First-principles data

## HBr adsorbed on a chlorinated α-Al2O3(0001) surface with 5.1 Cl per nm² in terminal sites and 5.1 OH per nm² in bridging sites, molecularly adsorbed at 0.73 per nm²
r2SCAN+rVV10 results
shortest donor-H-to-acceptor distance in Br-H···Cl hydrogen bonds from the adsorbate: 2.23 Å
largest Δr(Br–H) upon adsorption: 0.019 Å

## B-O bond-breaking reaction in wet etching of borosilicate glass (modeled as a B(OH)2-OSi(OH)3 cluster) by aqueous HF2⁻, no extra explicit waters, [etchant] = 1 mol/L, by an associative mechanism
ωB97M-V/C-PCM//B3LYP-D4 results
remark: this method missed its lab check; the change with temperature is unreliable; with so few waters the barrier may be far off
lg(k/s⁻¹) per bond from Eyring theory at 80 °C and c(etchant) = 1 mol/L: 4.5